Computed values

Compound & Space group & System & Functional & Remark & E$_{f}$ [eV] \\
\hline
In$_{2}$AlP$_{3}$ & P2$_{1}$, monoclinic & neutral missing indium atom (V$_{\mathrm{In}}$) (site 1 of 2), 24-atom cell, chemical potentials of the pure elements & PBEsol & - & 4.13 \\
Ga$_{3}$N$_{2}$P & P3m1, trigonal & neutral missing gallium atom (V$_{\mathrm{Ga}}$) (next to 1 N), 24-atom cell, chemical potentials of the pure elements & PET-OMAD-S (machine-learned potential) & - & 1.46 \\
SnSTe & C2, monoclinic & neutral missing sulfur atom (V$_{\mathrm{S}}$) (site 2 of 2), 24-atom cell, chemical potentials of the pure elements & HSE06 & doubtful: it includes the strain energy of another functional's geometry & 0.90 \\
Mg$_{3}$CdZn$_{2}$S$_{6}$ & Cm, monoclinic & neutral cadmium-on-zinc antisite (Cd$_{\mathrm{Zn}}$) (site 2 of 2), 36-atom cell, chemical potentials of the pure elements & PBEsol & - & 0.33 \\
MgYPt$_{2}$ & Fm$\bar{3}$m, cubic & neutral yttrium-on-platinum antisite (Y$_{\mathrm{Pt}}$), 32-atom cell, chemical potentials of the pure elements & HSE06 & doubtful: it includes the strain energy of another functional's geometry & 2.37 \\
Ti$_{4}$MoSi$_{3}$ & Cmmm, orthorhombic & neutral missing titanium atom (V$_{\mathrm{Ti}}$), 32-atom cell, chemical potentials of the pure elements & PET-OMat-S (machine-learned potential) & - & 1.59 \\
CsTlZn$_{2}$Sb$_{2}$ & P$\bar{3}$m1, trigonal & neutral missing zinc atom (V$_{\mathrm{Zn}}$), 24-atom cell, chemical potentials of the pure elements & vdW-DF-C09 & doubtful: it includes the strain energy of another functional's geometry & 1.21 \\
Pt$_{4}$Pd$_{4}$Bi & I4/mmm, tetragonal & neutral bismuth-on-palladium antisite (Bi$_{\mathrm{Pd}}$), 27-atom cell, chemical potentials of the pure elements & HSE06 & doubtful: it includes the strain energy of another functional's geometry & 0.06 \\
Ga$_{6}$N$_{5}$Sb & Pm, monoclinic & neutral copper interstitial (Cu$_{\mathrm{i}}$), 24-atom cell, chemical potentials of the pure elements & HSE06 & doubtful: it includes the strain energy of another functional's geometry & 2.69 \\
KNaSn$_{2}$Cl$_{6}$ & R3, rhombohedral & neutral missing tin atom (V$_{\mathrm{Sn}}$) (6-fold site), 40-atom cell, chemical potentials of the pure elements & r²SCAN & doubtful: it includes the strain energy of another functional's geometry & 1.88 \\
K$_{2}$FeO$_{6}$I & Fm$\bar{3}$m, cubic & neutral iron-on-iodine antisite (Fe$_{\mathrm{I}}$), 40-atom cell, chemical potentials of the pure elements & vdW-DF-cx & not the ground state; doubtful: it includes the strain energy of another functional's geometry & -2.76 \\
Cd$_{2}$HgZn$_{3}$Se$_{6}$ & P3m1, trigonal & neutral oxygen interstitial (O$_{\mathrm{i}}$), 36-atom cell, chemical potentials of the pure elements & r²SCAN & - & -0.18 \\
paraelectric SbSI & - & neutral interstitial antimony (Sb$_{\mathrm{i}}$), 24-atom cell, chemical potentials of the pure elements & r2SCAN+D3(BJ) & - & 3.06 \\
ordered Sr$_{0.75}$Ca$_{0.25}$Al$_{2}$ & Cm, monoclinic & neutral missing strontium atom (V$_{\mathrm{Sr}}$) (next to 12 Al, 3 Ca and 1 Sr), 36-atom cell, chemical potentials of the pure elements & PBEsol & doubtful & 2.03 \\
ordered In$_{0.4}$Al$_{0.6}$N & C2, monoclinic & neutral missing nitrogen atom (V$_{\mathrm{N}}$) (next to 3 Al and 1 In), 30-atom cell, chemical potentials of the pure elements & HSE06 & doubtful: it includes the strain energy of another functional's geometry & 4.65 \\
Ga$_{5}$Al$_{3}$As$_{6}$Sb$_{2}$ & Pm, monoclinic & neutral missing gallium atom (V$_{\mathrm{Ga}}$) (site 2 of 5), 32-atom cell, chemical potentials of the pure elements & optB88-vdW & doubtful: it includes the strain energy of another functional's geometry & 2.16 \\
In3Al2N3As2 & Cm & neutral In vacancy (site 1 of 3), 30-atom cell, from the pure elements & OFR2 & doubtful: it includes the strain energy of another functional's geometry & 2.01 \\
BaCaPt$_{2}$Ga$_{2}$ & P$\bar{3}$m1, trigonal & neutral missing calcium atom (V$_{\mathrm{Ca}}$), 24-atom cell, chemical potentials of the pure elements & r²SCAN & - & 2.96 \\
FeNi6Ge & P4/mmm & neutral Ni vacancy (next to 4 Fe and 8 Ni), 32-atom cell, from the pure elements & MACE-MPA-0 (machine-learned potential) & - & 1.86 \\
ordered PbS$_{0.125}$Te$_{0.875}$ & P$\bar{1}$, triclinic & neutral missing tellurium atom (V$_{\mathrm{Te}}$) (site 4 of 4), 32-atom cell, chemical potentials of the pure elements & PET-OMat-S (machine-learned potential) & - & 1.82 \\
La$_{2}$Ir$_{4}$Sn$_{3}$Sb & P$\bar{4}$m2, tetragonal & neutral oxygen interstitial (O$_{\mathrm{i}}$), 30-atom cell, chemical potentials of the pure elements & SevenNet-0 (machine-learned potential) & - & -1.22 \\
K$_{3}$ZrNb$_{2}$O$_{9}$ & P$\bar{3}$m1, trigonal & neutral missing potassium atom (V$_{\mathrm{K}}$) (site 1 of 2), 30-atom cell, chemical potentials of the pure elements & HSE06 & doubtful: it includes the strain energy of another functional's geometry & 5.47 \\
ordered Hf$_{2}$Ge$_{0.5}$Si$_{0.5}$ & I422, tetragonal & neutral germanium-on-silicon antisite (Ge$_{\mathrm{Si}}$), 24-atom cell, chemical potentials of the pure elements & vdW-DF-C09 & doubtful: it includes the strain energy of another functional's geometry & 0.23 \\
Ba$_{3}$ZrTi$_{2}$O$_{9}$ & Amm2, orthorhombic & neutral missing barium atom (V$_{\mathrm{Ba}}$) (site 2 of 2), 30-atom cell, chemical potentials of the pure elements & MS-B86bl & doubtful: it includes the strain energy of another functional's geometry & 8.93 \\